DFT results

compound  system  method  d(F–H) of the most positively charged hydrogen [Å]  zero-point vibrational energy [kJ mol⁻¹]  coordination number of vanadium
aqueous [VOF2(HF)(H2O)2]⁺  distorted octahedral, singlet  B3LYP-D4/C-PCM with no outer waters  0.941  182.7  6